Simulation summary

formula & space group & system & theory & remark & result \\
\hline
tetragonal OTeZr & P4/nmm & self-trapped hole & r2SCAN+rVV10 & no self-trapped carrier was found & trapping energy 0.00 eV \\
X2 phase O$_{5}$SiY$_{2}$ & - & self-trapped electron & r2SCAN & - & trapping energy 0.25 eV; level below conduction band 1.36 eV; distortion energy 1.11 eV \\